Simulation summary

Crystal & Space group & Case & Theory & Result & experiment \\
\hline
beta-SiC & - & ε_biax = +0.5% in the (111) plane & PBEsol & a-axis lattice constant 4.372 Å; theoretical density 3.187 g/cm³; average nearest-neighbor distance ⟨dNN⟩ 1.889 Å; shortest C nearest-neighbour distance 1.889 Å; d_max from C to its first coordination shell 1.895 Å; relative change in the (111) interplanar spacing -0.106 % & unstrained SiC (fcc, F-43m): a = 4.35 Å; unstrained SiC (β, cubic, F-43m): density 3.21 g/cm³ (theoretical) \\
FeCoPdNi & Pmmm & -3% uniaxial deformation along [100] & PBEsol & a-axis lattice constant 3.452 Å; b 3.642 Å; lattice parameter c 3.722 Å; theoretical density 9.930 g/cm³; average nearest-neighbor distance ⟨dNN⟩ 2.509 Å; shortest Fe nearest-neighbour distance 2.509 Å & - \\
MoSeTe & P-6m2 & ε_biax = +2% in the (0001) plane & PBE+D3(BJ) & a-axis lattice constant 3.451 Å; lattice parameter c 13.10 Å; theoretical density 7.438 g/cm³; average nearest-neighbor distance ⟨dNN⟩ 2.638 Å; shortest Te nearest-neighbour distance 2.709 Å; d_max from Te to its first coordination shell 2.709 Å & - \\
Cs2Al2V2O9 & P-1 & - & PBE+U & a-axis lattice constant 5.340 Å; b 7.722 Å; lattice parameter c 8.148 Å & - \\
Ta5NbN3 & Cm & ε_biax = +1% in the (001) plane & r2SCAN & a-axis lattice constant 5.340 Å; b 9.267 Å; lattice parameter c 4.901 Å; theoretical density 14.24 g/cm³; average nearest-neighbor distance ⟨dNN⟩ 2.155 Å; shortest N nearest-neighbour distance 2.149 Å & - \\
Hg4Sb & R-3m & at 3 GPa & PBEsol & a-axis lattice constant 3.292 Å; lattice parameter c 36.54 Å; theoretical density 13.42 g/cm³; average nearest-neighbor distance ⟨dNN⟩ 3.060 Å; shortest Sb nearest-neighbour distance 3.179 Å; d_max from Sb to its first coordination shell 3.292 Å & - \\
NiZnSb & F-43m & +1% uniaxial deformation along [111] & PBEsol & a-axis lattice constant 5.854 Å; theoretical density 8.139 g/cm³; average nearest-neighbor distance ⟨dNN⟩ 2.532 Å; shortest Ni nearest-neighbour distance 2.531 Å; d_max from Ni to its first coordination shell 2.547 Å; average transverse strain -0.334 % & - \\
SmCo2C2 & Fddd & - & PBE & a-axis lattice constant 5.902 Å; b 8.774 Å; lattice parameter c 8.923 Å & - \\
TiTaGe2Si2 & F222 & - & r2SCAN & a-axis lattice constant 4.904 Å; b 8.511 Å; lattice parameter c 8.669 Å; theoretical density 7.897 g/cm³; average nearest-neighbor distance ⟨dNN⟩ 2.572 Å; shortest Si nearest-neighbour distance 2.552 Å & - \\
LuScTa2O8 & Cm & -2% uniaxial deformation along [100] & r2SCAN & a-axis lattice constant 12.88 Å; b 3.956 Å; lattice parameter c 6.972 Å; theoretical density 6.920 g/cm³; average nearest-neighbor distance ⟨dNN⟩ 1.949 Å; shortest Lu nearest-neighbour distance 2.095 Å & - \\
Hf4CrSi & P4/mcc & - & PBE & a-axis lattice constant 6.588 Å; lattice parameter c 5.193 Å & - \\
PbZnTe2 & P-6m2 & at 0.5 GPa & PBE+D3(BJ) & a-axis lattice constant 4.293 Å; lattice parameter c 17.57 Å; theoretical density 6.250 g/cm³; average nearest-neighbor distance ⟨dNN⟩ 2.778 Å; shortest Te nearest-neighbour distance 2.556 Å; d_max from Te to its first coordination shell 2.999 Å & - \\